DFT results

Q: What does CCSD(T)//ωB97X-D3(BJ) give for the abstraction reaction AlH(CH3)2 + Cl → Al(CH3)2 + HCl in the gas phase?
A: The 298 K reaction enthalpy is -69.8 kJ/mol.

Task: estimate the transition-state theory on optB88-vdW//r2SCAN+rVV10 (no better than guessing on published processes) result for the initial uptake of (2,4-dimethylpentadienyl)(ethylcyclopentadienyl)ruthenium after the inhibitor 3-hexyne (100 Pa; a layer with a one-molecule gap in each cell wherever it stays) on Ru(0001) (bare) versus SiOCH, represented by methylated amorphous SiO2 with 2.8 Si–CH3 and 1.4 OH per nm² (precursor pressure at the surface 10 Pa) (remark: r2SCAN+rVV10 missed its lab check on sticking probabilities; first steps on ideal surfaces, not a film's selectivity; one patch of a glass that a learned potential made; the limits are for a further step that takes 1 s or no time; the slab may have a lower form; this approach missed its lab check on selectivity; uptake on Ru(0001) is rough; uptake on SiOCH may be too low).
Answer: lower bound on log10 of the ratio of uptake rates, Ru(0001) to SiOCH, at 150 °C -5.6 and upper bound on log10 of the uptake-rate ratio, Ru(0001) to SiOCH, at 150 °C -4.1

Q: What does r²SCAN give for an In atom (neighbours O at 2.05, 2.09, 2.14 and 2.21 Å; nearest metal In at 3.06 Å; 2.27 Å from the defect) at an O vacancy (charge +1; the missing O was bonded to 2 In and 2 Zn; nearest metals Zn at 2.0 Å, In at 2.1 Å, In at 2.3 Å, Zn at 2.5 Å and In at 3.2 Å) in amorphous 1:1:2 indium-gallium-zinc oxide (remark: not checked against measurements; a learned potential made the glass; this method's Ga and In couplings were 30 to 70% too small in two measured radicals; the isotropic part lacks core polarization; this form is never the stable one in HSE06)?
A: The a_iso(¹¹⁵In) is 728 MHz, the ¹¹⁵In HFCC (smallest-magnitude principal component) is 711 MHz, the ¹¹⁵In HFCC (intermediate-magnitude principal component) is 716 MHz and the ¹¹⁵In hyperfine coupling tensor principal component (largest in magnitude) is 758 MHz.

Q: What does rev-vdW-DF2//r2SCAN+rVV10 give for the reaction In(NMe2)* + F* + Ga(NMe2)3(g) → In(NMe2)2* + GaF(NMe2)2(g) at a top In atom (originally bonded to 3 O and 3 F) on F-terminated bixbyite In2O3(111) (3.4 F nm⁻²) (lateral cell area of 1.78 nm²) (remark: not checked against measurements; a state may be metastable)?
A: The reaction energy ΔE for taking up the ligand is 0.40 eV.